Computed values

At the HSE06 on r2SCAN geometries level, an In atom (neighbours O at 2.01, 2.05, 2.18 and 2.28 Å; nearest metal Ga at 2.94 Å; 5.08 Å from the defect) at an O vacancy holding one H (charge 0; as H on metal; the missing O was bonded to 2 Ga and 1 Zn; nearest metals Ga at 1.7 Å, Zn at 2.0 Å, Ga at 2.3 Å, Zn at 3.0 Å and Zn at 3.4 Å) in amorphous InGaZnO4 of low density (5.24 g/cm³) (remark: not checked against measurements; a learned potential made the glass; it may ionize in a larger cell; this method's Ga and In couplings were 30 to 70% too small in two measured radicals; the isotropic part lacks core polarization; this form is never the stable one in HSE06) shows a ¹¹⁵In hyperfine tensor average (A$_{xx}$ + A$_{yy}$ + A$_{zz}$)/3 of 1628 MHz, a smallest-magnitude principal value of the ¹¹⁵In hyperfine tensor of 1556 MHz, a second-strongest principal hyperfine coupling to the indium-115 nucleus of 1563 MHz and a ¹¹⁵In hyperfine coupling tensor principal component (largest in magnitude) of 1764 MHz.